With PBE+D3(BJ), we obtain for SnMoS4 (P-6m2) (remark: without LO-TO splitting) a highest-frequency Γ mode without LO–TO splitting of 426 cm-1.
With PBE, we obtain for MnRuCo2Pt2Ni2 (P4/mmm) an atomic volume of 12.9 Å³/atom.
Calculations on marcasite-type osmium diphosphide (Pnnm) (+0.8% [010] uniaxial strain) with HSE03 yield a computed minimum direct band gap of 1.754 eV.
Calculations on KMnH3 (Pm-3m) (spins antiparallel between neighbouring (001) planes) with PBEsol yield a crystallographic density Dx of 2.804 g/cm3 and an average nearest-neighbour interatomic distance of 2.075 Å.
With WC, we obtain for Na6SiTe (P-6m2) (remark: doubtful: it includes the strain energy of another functional's geometry) an enthalpy of formation of -0.26 eV/atom.
Calculations on GdB3C3 (R3m) with r2SCAN yield an enthalpy of formation of -0.20 eV/atom.
With GW (G0W0@PBE), we obtain for cubic BTO ([001] axis strained by +2%, remaining dimensions unchanged) a computed VBM–CBM gap of 2.93 eV. In experiments on unstrained BaTiO3 (Pm-3m), the band gap is 3.41 eV (thermal gap from high-temperature equilibrium conductivity (above 600 C), conductivity minimum vs PO2).
With Stillinger-Weber (force field), we obtain for CdZnSSe (Pmm2) (+1.6% [001] uniaxial strain) (remark: without LO-TO splitting) a highest-frequency Γ mode without LO–TO splitting of 429 cm-1.
Calculations on TlSe-type KInS2 (I4/mcm) with MACE-MPA-0 (machine-learned potential) yield a lowest ω_opt(Γ) (< 0 if imaginary) of 64.40 cm-1.
Calculations on CoNiSi4 (C2/m) (+0.75% biaxial strain in the (001) plane) with PBEsol yield a longest Si bond length in the first coordination shell of 2.698 Å and an εzz (z normal to the (001) plane) of -0.741 %.
Calculations on SbAlPAs (P3m1) with r2SCAN yield an atomic volume of 28.2 Å³/atom.
With PBEsol, we obtain for an atomically thin sheet of vanadium disulfide (at the lattice parameters of NbS2) a density of electronic states g(E) within roughly 0.2 eV on either side of the Fermi level of 0.576 states/eV per atom, a spin polarization ratio near the Fermi energy of -63.84 % and a highest spin magnetic moment among all atomic sites of 0.724 μB.
With PBE, we obtain for Sc3AlN4 (R-3m) (-1.5% [11-20] uniaxial strain) an E_strain of 2.868 meV/atom and a σ_uniaxial (tensile > 0) of -5.599 GPa.
With PBE, we obtain for Si3P4 (P63/m) a crystallographic density Dx of 2.268 g/cm3, an average nearest-neighbour interatomic distance of 2.254 Å, an a-axis lattice constant of 9.784 Å, a c-axis lattice parameter of 3.677 Å and an average of the 3 shortest interatomic distances from the P site of 2.258 Å.
Calculations on KScZr2O6 (Amm2) with r2SCAN yield a CBM effective mass of 1.73 m₀.
Calculations on NbCo2Cu (P3m1) with PW91 (remark: doubtful: it includes the strain energy of another functional's geometry) yield an enthalpy of formation of 0.24 eV/atom.
With MACE-MPA-0 (machine-learned potential), we obtain for VCu2Sn (Ama2) a Voigt–Reuss–Hill shear modulus of 38.87 GPa and a Hill Young's modulus EH of 104.1 GPa.
With PBEsol, we obtain for Ir2Sb (Fm-3m) a bulk modulus B of 221 GPa.
Calculations on ScNbS3 (R-3) with PBE yield a computed VBM–CBM gap of 0.00 eV.
With PBE, we obtain for Hf4Fe7Ge6 (Im-3m) a highest spin magnetic moment among all atomic sites of 1.170 μB.
With rev-vdW-DF2, we obtain for PtPbCSn (P3m1) an enthalpy of formation of 0.61 eV/atom.
With SevenNet-l3i5+D3(BJ) (machine-learned potential), we obtain for Ga2SeS (P3m1) (+3% [1-100] uniaxial strain) an atomic volume of 23.3 Å³/atom.
Calculations on SrAu2As2 (P4/nmm) with WC yield a computed VBM–CBM gap of 0.00 eV.
With PBE, we obtain for NiFe (P-6m2) a density of electronic states g(E) within roughly 0.2 eV on either side of the Fermi level of 0.902 states/eV per atom, an average Fermi velocity of 3.231 10⁵ m/s, a spin polarization ratio near the Fermi energy of -42.32 % and a highest spin magnetic moment among all atomic sites of 2.384 μB. In the lab, Fe0.5Ni0.5 (alloy, Fm-3m) shows an ordered moment of 2.6 μB (for Fe, neutron diffraction and magnetometry).